harmonic transition-state theory on rev-vdW-DF2 predicts that Rh(acac)(CO)2(ads) → Rh(CH3C(O)CHC(CH2)O)(CO)2(ads) + H(ads) on Rh(211) at a preadsorbed B coverage of 11.2 nm⁻² (1.78 nm² cell, acac: acetylacetonate) (remark: this method missed its lab check on clean surfaces' barriers; the surface itself rearranges; may be too fast, as any rise to the separated fragments isn't counted) has a log10 of the forward rate coefficient in s⁻¹ at 200 °C of 8.3, a log10 of the forward rate coefficient in s⁻¹ at 300 °C of 9.0 and a log10 of the forward rate coefficient in s⁻¹ at 400 °C of 9.5.